First-principles data

In3Ga3P4As2 in Cm; r2SCAN meta-GGA (remark: doubtful: it includes the strain energy of another functional's geometry); E_form: -0.41 eV per atom
Ga3Al2N2Sb3 in Cm; PET-OMat-S (machine-learned potential); E_form: -0.15 eV per atom
YSc3Al2N6 in Cm; DFT-LDA (remark: doubtful: it includes the strain energy of another functional's geometry); E_form: -1.83 eV per atom
YScInN3 in P3m1; SevenNet-0+D3(BJ) (machine-learned potential); E_form: -1.27 eV per atom
ZrWN in P4/nmm; WC; E_form: -0.28 eV per atom
Al2TeSe in R3m; DFT-LDA (remark: doubtful: it includes the strain energy of another functional's geometry); E_form: -0.47 eV per atom
AlB3As2P2 in Pmm2; PBE+D3(BJ); E_form: 0.42 eV per atom
WMoS2Se2 in P3m1; PET-OMat-S (machine-learned potential) (remark: doubtful: it includes the strain energy of another functional's geometry); E_form: -0.72 eV per atom
WRu2 in Fd-3m; RPBE (remark: doubtful: it includes the strain energy of another functional's geometry); E_form: 0.34 eV per atom
WReS3Se in P3m1; DFT-LDA (remark: doubtful: it includes the strain energy of another functional's geometry); E_form: -0.65 eV per atom
Cs3ZnCl5 in I4/mcm; DFT-LDA (remark: doubtful: it includes the strain energy of another functional's geometry); E_form: -2.10 eV per atom
MgCuO2 in P-6m2; revPBE (remark: doubtful: it includes the strain energy of another functional's geometry); E_form: -1.43 eV per atom
Cd2SeS in F-43m; DFT (PBE); E_form: -0.62 eV per atom
HfVTi2O8 in P422; DFT (PBEsol); E_form: -2.97 eV per atom
LiIn in Pm-3m; LAK (remark: doubtful: it includes the strain energy of another functional's geometry); E_form: -0.31 eV per atom
Ru3NiSi4 in R3; LAK (remark: doubtful: it includes the strain energy of another functional's geometry); E_form: -0.51 eV per atom
SbNbBi2Cl2 in P3m1; PBE+D3(BJ); E_form: -0.31 eV per atom
Ti4Mo2CN in P-3m1; DFT-LDA (remark: doubtful: it includes the strain energy of another functional's geometry); E_form: -0.70 eV per atom
Hf4TaC5 in R-3m; DFT (PBEsol); E_form: -0.97 eV per atom
In6PAs4Sb in Pm; DFT (PBE); E_form: -0.20 eV per atom
Fe3CoPt3Ni5 in Pmmm; revPBE (remark: doubtful: it includes the strain energy of another functional's geometry); E_form: -0.12 eV per atom
Ti2NF2Br in Pmmm; SevenNet-0 (machine-learned potential); E_form: -2.20 eV per atom
WRuN2 in P63/mmc; DFT (PBE); E_form: 0.13 eV per atom
Ca2SnTiO6 in Pmm2; SevenNet-l3i5 (machine-learned potential); E_form: -2.59 eV per atom